DFT results

We ran HSE06 hybrid DFT on a (101̄0)-oriented surface of Mg₂Ga in R32, No. 155 (7.7 Å thick film) and found that its electronic density of states near the Fermi level (within about 0.2 eV) is 0.310 states/eV per atom. We ran GGA-PBEsol on a (001)-oriented surface of HfTi₂V₂N₅ in I4/mmm, No. 139 (10.6 Å thick film) and found that its work function is 3.12 eV. When W₇Co₆ in R3̄m, No. 166 is calculated with r2SCAN meta-GGA, the calculated Eg is 0.00 eV. We ran r²SCAN+SOC on Au4Ag5InSn2 in P3m1 and found that its electronic density of states near the Fermi level (within about 0.4 eV) is 0.299 states/eV per atom. When a neutral Zr monovacancy in a sheet of Zr₂TiS₆ (relative to the pure elements, supercell of 27 atoms) is calculated with GGA-PBEsol, the ΔEf is 6.40 eV. We ran GGA-PBEsol on CaNbO4 in P-1 and found that its calculated minimum direct band gap is 3.197 eV. When a neutral Al monovacancy in Pd₉Al₂Bi in P4/mmm, No. 123 (relative to the pure elements, supercell of 48 atoms) is calculated with PET-OMat-S (machine-learned potential), the ΔEf is 3.57 eV. We ran r2SCAN meta-GGA on a (100)-oriented surface of GdPt₂Ge₂ in P4/nmm, No. 129 (6.4 Å thick film) and found that its work function is 4.28 eV.